Simulation summary

formula  system  theory  remark  result
the aqueous cleavage of the Si-C bond of Si(OH)F2-CH3 (a cluster model of a low-k organosilicate) by HF with H3O⁺  3 further explicit waters, etchant at 1 mol/L, its parts already together, an alternative to the lowest path found, associative path  DLPNO-CCSD(T)/CBS//B3LYP-D4 plus ωB97M-V/SMD solvation  this method missed its lab check  Δ‡G at 25 °C (greatest increase from the reactants or any preceding local minimum) 159.4 kJ mol⁻¹
Cl₂-driven aqueous oxidation of Si-H in the Si(OSiH₃)₃-H model cluster of native silicon oxide  single-step oxidation in 1 M etchant, 3 extra water molecules treated explicitly  ωB97M-V/SMD//B3LYP-D4  this method missed its lab check  Δ‡G at 25 °C (greatest increase from the reactants or any preceding local minimum) 51.7 kJ mol⁻¹; base-10 logarithm of the per-bond Eyring rate in s⁻¹ at 25 °C and an etchant concentration of 1 mol L⁻¹ 3.7; log10 of the bimolecular Eyring rate constant per bond (L mol⁻¹ s⁻¹, 25 °C, dilute limit) 3.7
the aqueous oxidation of the Si-Si bond of SiH2(NH2)-SiH3 (a cluster model of silicon-rich nitride) by peracetic acid  3 further explicit waters, etchant at 1 mol/L, multistep oxidation  ωB97M-V/C-PCM//B3LYP-D4  this method missed its lab check; probably overstates the barrier, as another protonated group would leave first  Δ‡G at 25 °C (greatest increase from the reactants or any preceding local minimum) 45.5 kJ mol⁻¹; base-10 logarithm of the per-bond Eyring rate in s⁻¹ at 25 °C and an etchant concentration of 1 mol L⁻¹ 4.8
the aqueous cleavage of the In-N bond of InCl2(H2O)-NHIn(OH)2(H2O) (a cluster model of InN) by H3PO4  3 further explicit waters, etchant at 1 mol/L, an alternative to the lowest path found, a path on which the metal first binds the new group  PBE0-D3(BJ)/SMD//B3LYP-D4  this method missed its lab check; the metal has fewer neighbors than in many solids, so may react far more easily than its film; the metal may hold too few waters; ωB97M-V's barriers on metals are below measured ones; forms with a further bridge, which can be much lower, were left out  Δ‡G at 25 °C (greatest increase from the reactants or any preceding local minimum) 69.3 kJ mol⁻¹
hydrolysis of Si(OH)₃–OSi(OH)₂F (a cluster mimicking SiO₂) at the Si–O bond promoted by H₃PO₄(aq)  1 M etchant, 3 more waters treated explicitly, associative channel  LC-ωPBE-D3(BJ)/SMD//B3LYP-D4  this method missed its lab check  Δ‡G at 25 °C (greatest increase from the reactants or any preceding local minimum) 64.9 kJ mol⁻¹; base-10 logarithm of the per-bond Eyring rate in s⁻¹ at 25 °C and an etchant concentration of 1 mol L⁻¹ 1.4
the aqueous cleavage of the Ge-O bond of Ge(GeH3)3-OGeH3 (a cluster model of germanium's native oxide) by HF with H3O⁺  3 further explicit waters, etchant at 1 mol/L, its parts already together, associative path  ωB97M-V/SMD//B3LYP-D4  this method missed its lab check  Δ‡G at 25 °C (greatest increase from the reactants or any preceding local minimum) 8.9 kJ mol⁻¹; common logarithm of the transition-state theory (TST) rate per bond per second with 1 molar pre-associated etchant at 25 °C 11.2
water-induced Ge–O bond scission in aqueous Ge(OH)₃-OGe(OH)₃ (a molecular model of GeO₂)  associative pathway in pure water, 2 extra explicit H2O  PBE0-D3(BJ)/SMD//B3LYP-D4  this method missed its lab check  Δ‡G at 25 °C (greatest increase from the reactants or any preceding local minimum) 54.5 kJ mol⁻¹; log10 of the per-bond transition state theory rate in s⁻¹ at 25 °C in pure H2O 3.2
aqueous-phase scission of the silicon–oxygen bond in Si(OH)₂F-OSi(OH)₃ (a molecular model for SiO₂) by H₃PO₄  1 M etchant, 6 more waters treated explicitly, associative channel  PBE0-D3(BJ)/SMD//B3LYP-D4  this method missed its lab check  Δ‡G at 25 °C (greatest increase from the reactants or any preceding local minimum) 59.6 kJ mol⁻¹; base-10 logarithm of the per-bond Eyring rate in s⁻¹ at 25 °C and an etchant concentration of 1 mol L⁻¹ 2.4
F⁻-induced Si–O bond scission in the SiO₂ model cluster SiF₃-OSiH₃ in water  microsolvated with 1 extra H2O, 1 mol·L⁻¹ etchant, associative (via adduct)  DLPNO-CCSD(T)/CBS//B3LYP-D4 plus ωB97M-V/SMD solvation  this method missed its lab check; with so few waters the barrier may be far off  ΔG‡ at 25 °C (maximum rise in G from the reactants or any prior on- or off-path minimum) 84.4 kJ mol⁻¹; base-10 logarithm of the per-bond Eyring rate in s⁻¹ at 25 °C and an etchant concentration of 1 mol L⁻¹ -2.0
Si-O scission by HF(aq) in Si(OH)₃-OSn(OH)₃ (Sn silicate cluster)  1 M etchant, 3 more waters treated explicitly, associative channel  ωB97M-V/C-PCM//B3LYP-D4  this method missed its lab check; the metal has fewer neighbors than in many solids, so may react far more easily than its film; the metal may hold too few waters; forms with a further bridge, which can be much lower, were left out  Δ‡G at 25 °C (greatest increase from the reactants or any preceding local minimum) 38.3 kJ mol⁻¹; base-10 logarithm of the per-bond Eyring rate in s⁻¹ at 25 °C and an etchant concentration of 1 mol L⁻¹ 6.1
oxidation by aqueous HO₂⁻ of the Si–H bond in silicon modeled as a Si(SiH₃)₃–H cluster  explicit solvation by 4 further H2O, 1 mol/L etchant, a pathway other than the lowest identified, oxidation proceeding in one step  r²SCAN-D4/SMD//B3LYP-D4  this method missed its lab check  Δ‡G at 25 °C (greatest increase from the reactants or any preceding local minimum) 52.7 kJ mol⁻¹
H₃PO₄-induced Sn–O bond scission in SnF₃-OSi(OH)₃ (a cluster representing tin silicate) in water  3 additional explicit water molecules, 1 M etchant, pathway in which the metal first binds the incoming group  LC-ωPBE-D3(BJ)/SMD//B3LYP-D4  this method missed its lab check; the metal has fewer neighbors than in many solids, so may react far more easily than its film; the metal may hold too few waters; ωB97M-V's barriers on metals are below measured ones; forms with a further bridge, which can be much lower, were left out  Δ‡G at 25 °C (greatest increase from the reactants or any preceding local minimum) 65.2 kJ mol⁻¹; base-10 logarithm of the per-bond Eyring rate in s⁻¹ at 25 °C and an etchant concentration of 1 mol L⁻¹ 1.4
the aqueous oxidation of the Si-H bond of SiH3-H by H2O2 with NH3  3 further explicit waters, etchant at 1 mol/L, its parts already together, an alternative to the lowest path found, one-step oxidation  r²SCAN-D4/SMD//B3LYP-D4  this method missed its lab check  Δ‡G at 25 °C (greatest increase from the reactants or any preceding local minimum) 67.4 kJ mol⁻¹
F⁻-induced Ge–O bond scission in the GeO₂ model cluster Ge(OH)₃-OGe(OH)₃ in water  4 additional explicit water molecules, 1 M etchant, associative pathway, not the lowest path found  ωB97M-V/C-PCM//B3LYP-D4  this method missed its lab check  Δ‡G at 25 °C (greatest increase from the reactants or any preceding local minimum) 69.0 kJ mol⁻¹
aqueous-phase H₂SO₅ oxidation of the Ge-H bond in the Ge(GeH₃)₃-H cluster model of Ge  3 additional explicit water molecules, 1 M preassociated etchant, single-step oxidation  PBE0-D3(BJ)/SMD//B3LYP-D4  this method missed its lab check; B3LYP-D4 and ωB97M-V disagree, so the saddle may be misplaced; ωB97M-V's barriers for Ge and SiGe are far above those from measured etch rates  Δ‡G at 25 °C (greatest increase from the reactants or any preceding local minimum) 82.2 kJ mol⁻¹; common logarithm of the transition-state theory (TST) rate per bond per second with 1 molar pre-associated etchant at 25 °C -1.6
aqueous-phase Si–C bond cleavage by H2O in a Si(OH)₃-CH₃ cluster model of low-k organosilicate glass  direct pathway with no adduct intermediate, in pure water, 4 extra water molecules treated explicitly  r²SCAN-D4/SMD//B3LYP-D4  this method missed its lab check  Δ‡G at 25 °C (greatest increase from the reactants or any preceding local minimum) 183.6 kJ mol⁻¹; log10 of the per-bond transition state theory rate in s⁻¹ at 25 °C in pure H2O -19.4